First-principles data

At the r2SCAN+U+rVV10 level, TaVI6 (space group P-31m, trigonal) shows a hole mass (in the ab plane) of 2.8 m_e and a hole mass (along c) of 0.51 m_e.
According to r2SCAN+rVV10, LiSb2F7 (space group Pnma, orthorhombic) has a hole mass (along b) of 1.1 m_e, a hole mass (along c) of 7.4 m_e and a hole mass (along a) of 7.7 m_e.